Simulation summary

r2SCAN gives interstitial H in amorphous In-Ga-Zn-O with an In:Ga:Zn atomic ratio of 3:1:1 (charge +1, H bonded to an O whose neighbours are Zn at 2.02 Å, In at 2.19 Å, In at 2.35 Å, next O at 1.84 Å from the H) (remark: a learned potential made the glass; this method's wavenumbers just missed their lab check) a ν_O-H (harmonic) of 3271 1/cm, an O-H bond length of 0.990 Å and a net charge on H by Bader partitioning of 0.61 e. rev-vdW-DF2 predicts that RhCl(CO) adsorbed on Al/Rh-terminated RhAl(110) has a r(Rh–Cl) within the adsorbate of 2.32 Å. rev-vdW-DF2 predicts that the band of the bend of CH bonded to two C (mixed with the bend of OH bonded to two Hf; the 8th highest in wavenumber of 9 such; one mode per cell) at the reacting site after the step OH* + aniline → NHPh* + H2O on hydroxylated monoclinic HfO2(-111), with 2.3 terminal OH and 2.3 bridging OH per nm² (1.3 nm² cell) (remark: such values missed their lab check in r2SCAN+rVV10; the product may have lower forms) has a harmonic frequency of 836 1/cm. PBEsol gives phosphorus at an interstitial site in cubic Cu in Fm$\bar{3}$m, cubic (remark: not checked against measurements; a host atom left its site as it relaxed; may not be converged with the cell's size) a formation energy relative to the most stable P site of 2.39 eV. r2SCAN gives N-doped amorphous In-Ga-O (one N_O, In:Ga = 2:1) (O site, d(O–Ga) = 1.87, 1.89 Å and d(O–In) = 2.41, 2.47 Å in the pristine structure) (remark: a learned potential made the glass; not checked against measurements, and a related check on crystals missed; one site in one model) an ε(+/−) − E$_{v}$ of 0.22 eV. LAK on r2SCAN geometries gives an O atom (bonded to 1 Ga and 3 Zn; 2.81 Å from the defect) at an O vacancy (charge +2; the missing O was bonded to 1 In, 1 Ga and 2 Zn; nearest metals Zn at 1.8 Å, In at 2.1 Å, Zn at 2.5 Å, Ga at 2.7 Å and Zn at 3.1 Å) in amorphous In-Ga-Zn oxide (In:Ga:Zn = 2:1:3) (remark: such values missed their lab check; a learned potential made the glass; includes a lasting rearrangement of the glass) an oxygen-17 quadrupolar coupling C_Q of 2.85 MHz. rev-vdW-DF2 gives atomic F adsorbed on Ir(211) precovered with 7.3 CO per nm² (1.09 nm² cell) (remark: the layer rearranges into a lower form than its reference) a minimum adsorbate–surface F–Ir distance of 1.95 Å. ωB97M-V//ωB97X-D3(BJ) predicts that the appearance of O⁺ from gaseous WOF$_{4}$(AsH$_{3}$) under electron impact (co-products: WF$_{4}$(AsH$_{3}$) + 2 e⁻) (remark: not checked against measurements) has a 0 K thermochemical limit for the reaction of 20.75 eV. RPBE on r2SCAN+rVV10 geometries gives Nb single atom on a free-standing 1H-MoS$_{2}$ monolayer with a single O-for-S substitution in the top S layer (remark: not checked against measurements; a trap on the path costs more to leave; from below, a trap on the path costs more to leave; assumes that the spin changes freely) a penetration barrier from above, relative to the landing site of 2.45 eV and a ΔE‡ for upward passage through the sheet, relative to the landing site on the lower face of 1.99 eV. rev-vdW-DF2 gives O$_{2}$ at an selenium site in freestanding monolayer 2H-WSe$_{2}$ a favoured charge state q for E$_{F}$ in the middle of the gap of 0.00 e. r2SCAN gives an O atom (bonded to 2 In, 1 Ga and 1 Zn; 2.86 Å from the defect) (the lower in coupling of 2 such) at an O vacancy holding one H (charge +1; as H on metal; the missing O was bonded to 2 In and 1 Zn; nearest metals In at 2.1 Å, In at 2.1 Å, Zn at 2.2 Å, In at 3.2 Å and Zn at 3.2 Å) in amorphous multicomponent oxide with In, Ga and Zn cations in a mole ratio of 5:1:3 (remark: such values missed their lab check; a learned potential made the glass) an oxygen-17 quadrupolar coupling C_Q of -1.43 MHz and an EFG asymmetry parameter η of 0.24. PBEsol (partly with r2SCAN force constants) + T-matrix and Boltzmann transport predicts that interstitial Cu in zinc-blende AlP in F-43m (charge +1, no free-carrier scattering, 1e20 defects/cm³) (remark: the same calculation in r2SCAN missed its lab check on dopants that give free carriers; the defect's scattering is probably a little low) has a phonon thermal conductivity degradation (T = 300 K) of 53 % and an increase in inverse thermal conductivity at 300 K of 14 m K/kW. B3LYP-D4/C-PCM with no outer waters predicts that [Ge(HO$_{2}$)$_{3}$(OH)$_{3}$]²⁻(aq) (octahedral, singlet, ligand bound by 3 O, protonated at O ×3; ligand, in any protonation state: peroxide) has a maximum harmonic frequency ω$_{max}$ of 3804 1/cm. r2SCAN+rVV10//rev-vdW-DF2 gives P2* → 2 P* on Si-terminated PtSi(011) (b < a < c setting) (remark: not checked against measurements) a Δ$_{r}$E for separately adsorbed species of 0.80 eV. DD-PBE0 on HSE06 geometries predicts that zinc-site magnesium next to a native oxygen interstitial in monoclinic InGaZnO$_{4}$ in P2/m, monoclinic (Ga and Zn ordered in rows, charge +1, spin 1/2, about Cs symmetry, nucleus: In with 5 O at 2.07 to 2.20 Å, 2.59 Å from the atom with the most spin) (remark: the isotropic part lacks core polarization) has an indium-115 isotropic HFC constant of -12.4 MHz and a ¹¹⁵In anisotropic HF coupling A$_{aniso}$ (A∥ = A$_{iso}$ + 2A_aniso) of -1.54 MHz. rev-vdW-DF2 gives iridium incorporated at one Si lattice site 4.5 Å beneath the CoSi$_{2}$(111) surface (Si-terminated) (remark: this method missed its lab check on pure metals; the thin clean slab is slightly more stable with its upper planes slid) an E$_{sub}$ (Ir replacing Si, solid Ir and Si as references) of 0.33 eV and a segregation energy ΔE$_{seg}$ referenced to a like site 6.1 Å beneath the surface (negative values favour this site) of -0.03 eV. DD-PBE0 on r2SCAN geometries predicts that a single Mo interstitial in H-free a-SiOC containing 9% C (defect charge 0, energetically preferred site of each cell, arithmetic mean over cells) (remark: not checked against measurements; the glass is a bond-switching model) has a dissolution energy with respect to a free Mo atom of -1.80 eV. LAK on r2SCAN geometries predicts that a Zn atom (bonded to 4 O; 3.95 Å from the defect) at interstitial H (charge -1; as a hydroxyl; nearest metals Ga at 2.4 Å, Zn at 2.5 Å, Zn at 2.5 Å, Zn at 2.6 Å and Zn at 3.0 Å) in amorphous Ga-Zn oxide (Ga:Zn = 1:5) (remark: such values missed their lab check; a learned potential made the glass; it may ionize in a larger cell; metals trap two of the electrons, and in HSE06 such forms are almost never as stable as charge +1; includes a lasting rearrangement of the glass) has an electric quadrupole interaction constant C_Q(⁶⁷Zn) of -9.5 MHz. CCSD(T)//ωB97X-D3(BJ) gives the gas-phase dissociative ionization e⁻ + CoH → Co + H⁺ + 2 e⁻ (remark: not checked against measurements; spin-contaminated) a 0 K thermochemical limit for the reaction of 16.30 eV. r2SCAN+rVV10 on rescaled PBEsol geometries predicts that the indium impurity atom on the (0001) facet of hexagonal Ru in P6$_{3}$/mmc, hexagonal (unreconstructed vicinal (01$\bar{1}$9) surface, close-packed A-type step (square microfacet), alternating A and B steps, average terrace width 10.5 Å, one In per 8.1 Å of step length, relative to In substituting for a surface-layer Ru atom at the terrace center) (remark: not checked against measurements) has a relative energy of the solute on a step-edge Ru lattice site of -0.26 eV, a relative energy of the solute on a first-layer Ru lattice site at the base of the step of 0.77 eV, an energy of the adatom site at the step, with the extra Ru atom at its bulk chemical potential of -0.18 eV and a relative energy of the adatom-on-terrace configuration (additional Ru atom taken at the bulk energy per atom) of 0.81 eV. ωB97M-V/SMD//B3LYP-D4 predicts that the reaction SiF(OSiH$_{3}$)$_{3}$ + NH$_{3}$ → SiF(NH$_{2}$)(OSiH$_{3}$)$_{2}$ + SiH$_{3}$(OH) in aqueous solution (1 mol dm⁻³ in pure water, undissociated forms, no explicit solvent) (remark: checked against only a few measurements) has a ΔG at 25 °C of 43.3 kJ/mol and an E$_{el}$(products) − E$_{el}$(reactants) of 49.3 kJ/mol. B2GP-PLYP-D3(BJ)//ωB97X-D3(BJ) predicts that the H⁻ + PHF⁺ ion-pair channel of gas-phase PH$_{2}$F under electron impact (remark: not checked against measurements) has a 0 K thermochemical limit for the reaction of 12.07 eV. PBE0-D3(BJ) gives the gas-phase reaction AsCl2(NHMe) → AsCl2 + NHMe a d(As-N) to the leaving ligand in the reactant of 1.802 Å, a total Mayer-Wiberg bond order to the leaving ligand of 1.02, a relaxed force constant of the breaking bond of 325 N/m, a QTAIM charge of the leaving ligand in the reactant of -0.42 e and an electronic dissociation energy to unrelaxed fragments of 285 kJ/mol. r2SCAN-D4/SMD//B3LYP-D4 gives the aqueous cleavage of the Si-Si bond of Si(SiH3)2F-SiH3 (a cluster model of silicon) by HF (3 further explicit waters, etchant at 1 mol/L, associative path) (remark: this method missed its lab check; the change with temperature is unreliable; the vibrations don't confirm a saddle) a log10 k (Eyring, per bond, k in s⁻¹, 80 °C, 1 M etchant) of -1.7.